Computed values

crystal; space group; system; method; remark; result
FeAl; Pm-3m; (110) surface, 6.1 Å film; DFT-PBE; -; "mean distance to the nearest neighbour 2.486 Å; distance between the film's outermost nuclei 4.352 Å; shortest distance between two atoms 2.472 Å"
Ta2WSi6; C222; (001) surface, 19.6 Å film; DFT-PBEsol; -; "mean distance to the nearest neighbour 2.547 Å; distance between the film's outermost nuclei 17.51 Å; shortest distance between two atoms 2.511 Å"
(100)-oriented WMoSi4 surface; C2/m, #12; 3.9 Å film; DFT-PBEsol; -; "mean distance to the nearest neighbour 2.492 Å; distance between the film's outermost nuclei 2.454 Å; shortest distance between two atoms 2.453 Å"
(001)-oriented CdAs surface; Pbca, #61; 8.2 Å film; DFT-PBE; -; "mean distance to the nearest neighbour 2.568 Å; distance between the film's outermost nuclei 5.956 Å; shortest distance between two atoms 2.490 Å"
(11-20)-oriented Sn5SSe4 surface; R-3m, #166; 6.3 Å film; DFT-PBEsol; -; "mean distance to the nearest neighbour 2.730 Å; distance between the film's outermost nuclei 4.453 Å; shortest distance between two atoms 2.629 Å"
(100)-oriented TaWN2 surface; Imm2, #44; 5.8 Å film; DFT-PBE; -; "mean distance to the nearest neighbour 2.100 Å; distance between the film's outermost nuclei 4.204 Å; shortest distance between two atoms 2.035 Å"
(001)-oriented anatase hafnia surface; -; 13.1 Å film; DFT-PBEsol; -; "mean distance to the nearest neighbour 2.056 Å; distance between the film's outermost nuclei 11.49 Å; shortest distance between two atoms 2.050 Å"
MoSeTe; R3m, #160; two-dimensional (2D) nanosheet, 4 layers; PBE+D3(BJ); -; "mean distance to the nearest neighbour 2.594 Å; height between the outermost atoms 23.11 Å; mean spacing of the layers 6.541 Å"
Mo4S3Te5; Pm, #6; two-dimensional (2D) nanosheet, 1 layer; PBE+D3(BJ); -; "mean distance to the nearest neighbour 2.564 Å; height between the outermost atoms 10.46 Å; lattice constant a 3.331 Å; lattice constant b 6.057 Å"
Fe; Fm-3m; (111) surface, 13.8 Å film; DFT-PBEsol; doubtful; "mean distance to the nearest neighbour 2.365 Å; distance between the film's outermost nuclei 11.67 Å; shortest distance between two atoms 2.336 Å"
(11-20)-oriented HfZrN2 surface; P-6m2, #187; 4.7 Å film; DFT-PBEsol; -; "mean distance to the nearest neighbour 2.100 Å; distance between the film's outermost nuclei 3.035 Å; shortest distance between two atoms 2.044 Å"
(010)-oriented Ca3MnO4 surface; C2/m, #12; 8.3 Å film; DFT-PBEsol; -; "mean distance to the nearest neighbour 2.166 Å; distance between the film's outermost nuclei 6.609 Å; shortest distance between two atoms 1.917 Å"